Pb$_{3}$SnS$_{4}$ [Pm], substitutional Cu impurity at the Sn site (CuSn), 1/4 substitution by rVV10 → calculated gap between filled and empty levels 0.000 eV
Hf3TiAl8 [R3m], Zr substituting for Hf (next to 12 Al, 1 Hf and 3 Ti), 1 in 12 by TM → density of states within about 0.4 eV of the Fermi level 0.409 states/eV per atom
Pd5PtB4 [C2] by r2SCAN → formation energy -0.18 eV per atom
WCr$_{4}$Al [F$\bar{4}$3m], neutral W-site vacancy (VW), 24-atom simulation cell, with respect to the elemental phases by SCAN+rVV10 (remark: doubtful: it includes the strain energy of another functional's geometry) → formation energy 5.14 eV
Ti$_{3}$Pt$_{2}$Zn [Pmma], substitutional Hf impurity at the Ti site (HfTi) (next to 4 Pt, 4 Ti and 4 Zn), 1/12 substitution by LDA (remark: doubtful: it includes the strain energy of another functional's geometry) → substitution energy 0.17 eV
AuGaGeSe$_{4}$ [C2] by r2SCAN → electron effective mass 0.13 electron masses
Li$_{9}$NS$_{3}$ [Pm$\bar{3}$m], neutral Li-site vacancy (VLi) (8-fold site), 52-atom simulation cell, with respect to the elemental phases by HSE06 (remark: doubtful: it includes the strain energy of another functional's geometry) → formation energy 2.51 eV
InGaTe5 [Cmc21] by r2SCAN+D3(BJ) → calculated band gap 1.00 eV
Au4MgIn7 [Fd-3m], far pair by r2SCAN → density of states within about 0.4 eV of the Fermi level 0.308 states/eV per atom
Sc2PdGa3 [P63/mmc], neutral H interstitial, 36-atom cell, from the pure elements by HSE06 (remark: doubtful: it includes the strain energy of another functional's geometry) → formation energy 0.34 eV
IrRhPd (10$\bar{1}$1) surface [P$\bar{3}$m1], slab thickness = 9.2 Å by r2SCAN+SOC → work function 5.15 eV
CaAg$_{2}$TeSe$_{4}$ [Imma], neutral Ag-site vacancy (VAg) (site 1 of 2), supercell size: 32 atoms by LDA → density of states within about 0.4 eV of the Fermi level 0.433 states/eV per atom
CaAgAsO$_{4}$ (100) surface [I$\bar{4}$], slab thickness = 13.9 Å by vdW-DF2 → ionization energy 5.81 eV
Mn$_{2}$V$_{3}$O$_{8}$ [C2/m], substitutional Bi impurity at the Mn site (Bi$_\text{Mn}$), 1/4 substitution by r2SCAN+rVV10 → density of states within about 0.4 eV of the Fermi level 0.267 states/eV per atom, spin polarisation near the Fermi level 99.60 %, net spin moment of the cell 22 μB, largest spin moment on one atom 4.292 μB
TaVRuAl (110) surface [F$\bar{4}$3m], slab thickness = 8.7 Å by r2SCAN → work function 4.64 eV
Au2Ag7 [P-62m], (10-10) surface, 6.9 Å film by PET-OMat-S (machine-learned potential) → surface energy 0.73 J/m²
Li$_{2}$Ba$_{2}$PSb (11$\bar{2}$0) surface [P$\bar{6}$m2], slab thickness = 7.0 Å by HSE06 → surface energy 0.69 J/m²
CrGa$_{2}$Sb$_{2}$ (010) surface [Ibam], slab thickness = 11.7 Å by LDA → magnetic moment 0.39 μB per atom
CuZn$_{8}$ (100) surface [I4/mmm], slab thickness = 8.0 Å by rMS-RPBEl (remark: doubtful) → density of states within about 0.2 eV of the Fermi level 0.387 states/eV per atom
Zn2SeMoO7 [P21], As substituting for O (site 6 of 7), 1 in 28 by LDA (remark: doubtful) → calculated widest gap near the Fermi level 1.393 eV
W3FeB3 [Cmcm], Mo substituting for W (15-fold site), 1 in 18 by r2SCAN → density of states within about 0.4 eV of the Fermi level 0.497 states/eV per atom
SbTeCl [P3m1], freestanding sheet, layer count 2 by PBEsol+D3(BJ) → electron effective mass 0.17 electron masses
Fe4Co2PtNi9 [Pmmm], Ga substituting for Ni (site 2 of 5), 11.1% Ga by LDA → density of states within about 0.4 eV of the Fermi level 1.052 states/eV per atom, spin polarisation near the Fermi level -55.45 %, net spin moment of the cell 18.44 μB, largest spin moment on one atom 2.795 μB
MgAu$_{5}$Al [P4/mmm], neutral Mg-site vacancy (VMg), 28-atom simulation cell, with respect to the elemental phases by PET-OMat-S (machine-learned potential) → formation energy 1.92 eV